Computed values

Task: estimate the HSE06 result for the (101) facet of Nb4NiAs (P4/mcc) (t_film = 5.8 Å).
Answer: WF 3.96 eV

Task: estimate the BLYP result for the (001) surface of CuTeSe (P213) (9.4 Å film).
Answer: WF 4.77 eV

Task: estimate the r2SCAN result for the (101) facet of CuAu-type NbIr (t_film = 9.1 Å) (remark: doubtful: the cells may differ in a second way, such as a distortion that only some of them made, so their differences needn't come from the stated change).
Answer: WF 4.59 eV

Q: What does HISS+SOC give for the (110) facet of CaYPt2 (P4/mmm) (t_film = 12.2 Å)?
A: The WF is 3.21 eV.

Task: estimate the LDA result for the (001) facet of NaCl-type CeO (t_film = 12.3 Å).
Answer: WF 1.44 eV

Q: What does r2SCAN+rVV10 give for the (11-20) facet of V4InGaC2 (P-6m2) (t_film = 5.9 Å)?
A: The WF is 4.02 eV.

Q: What does HSE03+SOC give for the (001) surface of ZnInGa (C2/m) (11.9 Å film)?
A: The WF is 4.05 eV.

Task: estimate the TM result for the (010) facet of HfNiP (Pnma) (t_film = 5.5 Å).
Answer: WF 4.15 eV

Task: estimate the PBEsol result for the (101) facet of AuCuIn4 (P4/mmm) (t_film = 7.4 Å).
Answer: WF 4.03 eV

Task: estimate the r2SCAN result for the (001) surface of VGa2Al8 (P-1) (6.9 Å film).
Answer: WF 4.53 eV

Q: What does HSE06 give for the (110) facet of V2Rh3 (Immm) (t_film = 8.6 Å)?
A: The WF is 4.78 eV.

Task: estimate the HSE06 result for the (010) facet of NbW3Mo6 (P2_1/m) (t_film = 8.9 Å).
Answer: WF 4.68 eV

Task: estimate the r2SCAN result for the (100) facet of Ra2PdO3 (Immm) (t_film = 7.9 Å).
Answer: WF 1.80 eV

Q: What does HSE06 give for the (11-20) surface of ScCrAs2 (R-3m) (7.5 Å film)?
A: The WF is 4.62 eV.

Q: What does HSE06 give for the (100) facet of Y5NiSe4 (I4/m) (t_film = 8.9 Å)?
A: The WF is 2.67 eV.

Q: What does HSE06 give for the (110) surface of rock-salt ScSe (Fm-3m) (3.8 Å film)?
A: The WF is 3.08 eV.